DFT results

crystal	case	functional	result
first transition state in the aqueous cleavage of the Si-N bond of Si(OSiH3)3-NHSiH3 (a cluster model of silicon oxynitride) by H3PO4	3 further explicit waters, etchant at 1 mol/L, associative path; at this point: Si-O forms	B3LYP-D4/C-PCM	Si–N(leaving group) distance 1.826 Å; absolute value of the imaginary frequency 100 cm-1; length of the partially formed Si-O bond 2.230 Å; angle between the incoming and leaving groups at the reaction center 83 °
the third intermediate in the aqueous cleavage of the Si-N bond of SiF3-NHSiH3 (a cluster model of silicon nitride) by HF2⁻ with NH4⁺	3 further explicit waters, etchant at 1 mol/L, its parts already together, associative path; at this point: adduct	B3LYP-D4/C-PCM	Si–N(leaving group) distance 1.963 Å
initial intermediate in the rupture of the Si-N bond of Si(NH2)3-NH2, a molecular model of silicon nitride, by the NH2O⁻ anion in water	3 further explicit waters, etchant at 1 mol/L, associative path; at this point: adduct	B3LYP-D4/C-PCM	Si–N(leaving group) distance 1.788 Å; new-bond length d(Si–O) 1.843 Å; new bond–leaving group bond angle 85 °
the third transition state in the aqueous cleavage of the Si-N bond of SiH(NH2)2-NHSiH3 (a cluster model of hydrogen-rich nitride or polysilazane) by H3PO4	3 further explicit waters, etchant at 1 mol/L, associative path; at this point: Si-O forms and H transfer	B3LYP-D4/C-PCM	Si–N(leaving group) distance 1.783 Å; absolute value of the imaginary frequency 726 cm-1; length of the partially formed Si-O bond 1.902 Å; angle between the incoming and leaving groups at the reaction center 176 °
second intermediate in the aqueous cleavage of the Si-N bond of SiF3-NHSiH3 (a cluster model of silicon nitride) by F⁻ with NH4⁺	3 further explicit waters, etchant at 1 mol/L, its parts already together, associative path; at this point: adduct	B3LYP-D4/C-PCM	Si–N(leaving group) distance 1.819 Å; new-bond length d(Si–O) 1.968 Å; new bond–leaving group bond angle 89 °
the sixth intermediate in the aqueous cleavage of the Si-N bond of Si(NH2)3-N(CH3)SiH3 (a cluster model of SiCN) by acid hydrolysis with H3O⁺	3 further explicit waters, etchant at 1 mol/L, associative path; at this point: adduct	B3LYP-D4/C-PCM	Si–N(leaving group) distance 2.061 Å
the gas-phase reaction Si(CH3)3(N(CH3)2) + Si(OH)(OSiH3)3 → Si(CH3)3(OSi(OSiH3)3) + HN(CH3)2	second reactant: a molecular model of a lone silanol; surface modeled: silica	ωB97X-D3(BJ)	r(Si–N) of the reacting bond in the first reactant 1.74 Å; Si–N Mayer bond order in the first reactant (reacting bond) 1.07; Si Hirshfeld charge (first reactant) 0.41 e; length of the reacting H–O bond in the second reactant 0.96 Å; MBO(H–O) for the reacting bond in the second reactant 0.93
transition state in the aqueous cleavage of the Si-N bond of Si(CH3)3-NHSiH3 (a cluster model of SiCN) by HF with H3O⁺	3 further explicit waters, etchant at 1 mol/L, its parts already together, direct path with no adduct; at this point: Si-F forms, Si-N breaks and H transfer	B3LYP-D4/C-PCM	Si–N(leaving group) distance 1.952 Å; absolute value of the imaginary frequency 104 cm-1; length of the partially formed Si-F bond 2.463 Å; angle between the incoming and leaving groups at the reaction center 177 °
first TS of Si-N bond scission by the OH⁻ ion in aqueous solution (SiH(OH)2-NHSiH3 cluster model of silicon nitride)	3 further explicit waters, etchant at 1 mol/L, associative path; at this point: Si-O forms and 2 H transfers	B3LYP-D4/C-PCM	Si–N(leaving group) distance 1.739 Å; absolute value of the imaginary frequency 485 cm-1; length of the partially formed Si-O bond 2.176 Å; angle between the incoming and leaving groups at the reaction center 81 °
gaseous Si(NCO)⁻	triplet, anion of: (isocyanato)silicon	ωB97X-D3(BJ)	silicon–nitrogen distance 1.819 Å
third intermediate in the aqueous cleavage of the Si-N bond of Si(NH2)F2-N(SiH3)2 (a cluster model of silicon nitride) by H3PO4	3 further explicit waters, etchant at 1 mol/L, associative path; at this point: adduct	B3LYP-D4/C-PCM	Si–N(leaving group) distance 1.800 Å
reaction intermediate for cleavage of the Si–N bond in Si(OH)3-NHCH3 (SiCN cluster model) by HF in aqueous solution	3 further explicit waters, etchant at 1 mol/L, associative path; at this point: adduct	B3LYP-D4/C-PCM	Si–N(leaving group) distance 1.949 Å; new-bond length d(Si–F) 1.711 Å; new bond–leaving group bond angle 179 °
TS2 for cleavage of the Si–N bond of SiF3–N(SiH3)2 (silicon nitride cluster model) by aqueous HF	3 further explicit waters, etchant at 1 mol/L, associative path; at this point: H transfer	B3LYP-D4/C-PCM	Si–N(leaving group) distance 1.811 Å; absolute value of the imaginary frequency 947 cm-1
second transition state in the aqueous cleavage of the Si-N bond of Si(NH2)3-NHCH3 (a cluster model of SiCN) by acid hydrolysis with H3O⁺	3 further explicit waters, etchant at 1 mol/L, associative path; at this point: 3 H transfers	B3LYP-D4/C-PCM	Si–N(leaving group) distance 2.057 Å; absolute value of the imaginary frequency 290 cm-1
second intermediate in the aqueous cleavage of the Si-N bond of Si(SiH3)(NH2)2-NHSiH3 (a cluster model of silicon-rich nitride) by water (helped by H3PO4)	3 further explicit waters, etchant at 1 mol/L, associative path; at this point: adduct	B3LYP-D4/C-PCM	Si–N(leaving group) distance 1.728 Å; new-bond length d(Si–O) 1.658 Å; new bond–leaving group bond angle 121 °
the second transition state in the aqueous cleavage of the Si-N bond of SiF3-N(SiH3)2 (a cluster model of silicon nitride) by OH⁻ with N(CH3)4⁺	3 further explicit waters, etchant at 1 mol/L, its parts already together, associative path; at this point: Si-N breaks and 2 H transfers	B3LYP-D4/C-PCM	Si–N(leaving group) distance 1.973 Å; absolute value of the imaginary frequency 634 cm-1
second intermediate in the aqueous cleavage of the Si-N bond of Si(OSiH3)2(NH2)-NHSiH3 (a cluster model of silicon oxynitride) by water (helped by H3PO4)	3 further explicit waters, etchant at 1 mol/L, associative path; at this point: adduct	B3LYP-D4/C-PCM	Si–N(leaving group) distance 1.964 Å
second transition state in the aqueous cleavage of the Si-N bond of SiF-NH at a corner of the cage Si4(NH)6, whose other corners bear H (a cluster model of silicon nitride) by OH⁻	3 further explicit waters, etchant at 1 mol/L, associative path; at this point: H transfer	B3LYP-D4/C-PCM	Si–N(leaving group) distance 1.934 Å; absolute value of the imaginary frequency 1102 cm-1
first transition state in the aqueous cleavage of the Si-N bond of Si(NH2)2F-NHSiH3 (a cluster model of silicon nitride) by water (helped by H2PO4⁻)	3 further explicit waters, etchant at 1 mol/L, associative path; at this point: Si-O forms	B3LYP-D4/C-PCM	Si–N(leaving group) distance 1.709 Å; absolute value of the imaginary frequency 36 cm-1; length of the partially formed Si-O bond 2.670 Å; angle between the incoming and leaving groups at the reaction center 83 °
fourth intermediate in the aqueous cleavage of the Si-N bond of Si(NH2)3-NH2 (a cluster model of silicon nitride) by H3PO4	3 further explicit waters, etchant at 1 mol/L, associative path; at this point: adduct	B3LYP-D4/C-PCM	Si–N(leaving group) distance 1.949 Å
fifth transition state in the aqueous cleavage of the Si-N bond of Si(OSiH3)(NH2)2-NHSiH3 (a cluster model of silicon oxynitride) by H3PO4	3 further explicit waters, etchant at 1 mol/L, associative path; at this point: Si-N breaks	B3LYP-D4/C-PCM	Si–N(leaving group) distance 3.105 Å; absolute value of the imaginary frequency 59 cm-1
gas-phase reaction Si(CH3)3(N(CH3)2) + cyclo[NHSiH2NHSiH2] → Si(CH3)3(NHSiH2NHSiH2N(CH3)2)	second reactant: a molecular model of a silazane ring of two Si; surface modeled: silicon nitride	ωB97X-D3(BJ)	Si–N distance in the product (broken bond) 4.13 Å; MBO(Si···N) for the cleaved bond in the product 0.00; Si-N distance (shorter new bond in the product) 1.72 Å; Si-N Mayer bond order (shorter new bond in the product) 1.09; Si-N distance (longer new bond in the product) 1.74 Å; Si-N Mayer bond order (longer new bond in the product) 1.04
third transition state in the aqueous cleavage of the Si-N bond of Si(NHSiH3)2(OH)-NHSiH3 (a cluster model of silicon nitride) by water (helped by F⁻)	3 further explicit waters, etchant at 1 mol/L, associative path; at this point: Si-N breaks	B3LYP-D4/C-PCM	Si–N(leaving group) distance 2.431 Å; absolute value of the imaginary frequency 100 cm-1
first intermediate in the aqueous cleavage of the Si-N bond of Si(NH2)2F-NH2 (a cluster model of silicon nitride) by HF with H3O⁺	3 further explicit waters, etchant at 1 mol/L, its parts already together, associative path; at this point: adduct	B3LYP-D4/C-PCM	Si–N(leaving group) distance 1.709 Å
first transition state of Si-N bond breaking in the aqueous etching of SiCN by HF (modeled with the Si(OH)3-NHSi(CH3)3 cluster)	3 further explicit waters, etchant at 1 mol/L, associative path; at this point: Si-F forms	B3LYP-D4/C-PCM	Si–N(leaving group) distance 1.863 Å; absolute value of the imaginary frequency 183 cm-1; length of the partially formed Si-F bond 2.327 Å; angle between the incoming and leaving groups at the reaction center 179 °
fourth intermediate in the aqueous cleavage of the Si-N bond of Si(OSiH3)2(NH2)-NHSiH3 (a cluster model of silicon oxynitride) by F⁻	3 further explicit waters, etchant at 1 mol/L, associative path; at this point: adduct	B3LYP-D4/C-PCM	Si–N(leaving group) distance 1.965 Å; new-bond length d(Si–F) 1.720 Å; new bond–leaving group bond angle 175 °
the seventh transition state in the aqueous cleavage of the Si-N bond of Si(NH2)2F-NHSiH3 (a cluster model of silicon nitride) by water (helped by H3PO4)	3 further explicit waters, etchant at 1 mol/L, associative path; at this point: 2 H transfers	B3LYP-D4/C-PCM	Si–N(leaving group) distance 1.850 Å; absolute value of the imaginary frequency 398 cm-1
third intermediate in the aqueous cleavage of the Si-N bond of SiF3-N(SiH3)2 (a cluster model of silicon nitride) by HF with acetic acid	3 further explicit waters, etchant at 1 mol/L, its parts already together, associative path; at this point: adduct	B3LYP-D4/C-PCM	Si–N(leaving group) distance 2.017 Å; new-bond length d(Si–O) 1.846 Å; new bond–leaving group bond angle 89 °
the transition state in the aqueous cleavage of the Si-N bond of Si(OH)3-NHBH2 (a cluster model of SiBN) by H3PO4	3 further explicit waters, etchant at 1 mol/L, direct path with no adduct; at this point: Si-O forms and Si-N breaks	B3LYP-D4/C-PCM	Si–N(leaving group) distance 1.893 Å; absolute value of the imaginary frequency 111 cm-1; length of the partially formed Si-O bond 2.426 Å; angle between the incoming and leaving groups at the reaction center 172 °
the transition state of the gas-phase reaction Si(CH3)3(NHSi(CH3)3) + SiCl(OSiH3)3 → SiCl(CH3)3 + Si(CH3)3(NHSi(OSiH3)3)	singlet path; second reactant: a molecular model of a chloride; surface modeled: silica	ωB97X-D3(BJ)	r_Si–N (forming bond) 1.75 Å; Mayer bond order of the incipient Si···N bond 1.00
the second transition state in the aqueous cleavage of the Si-N bond of Si(OH)3-NHSiH3 (a cluster model of silicon nitride) by H2SO4	3 further explicit waters, etchant at 1 mol/L, its parts already together, associative path; at this point: Si-N breaks	B3LYP-D4/C-PCM	Si–N(leaving group) distance 2.567 Å; absolute value of the imaginary frequency 129 cm-1
second intermediate in the aqueous cleavage of the Si-N bond of Si(NH2)2-NH in the ring Si(NH2)2NH(SiH2NH) (a cluster model of silicon nitride) by water (helped by H3PO4)	3 further explicit waters, etchant at 1 mol/L, associative path; at this point: adduct	B3LYP-D4/C-PCM	Si–N(leaving group) distance 2.077 Å; new-bond length d(Si–O) 1.659 Å; new bond–leaving group bond angle 94 °